The (100) surface of Cl2HgI2Rb2 (#11) was studied in r²SCAN+rVV10, where its surface energy per unit area equals 0.18 J/m².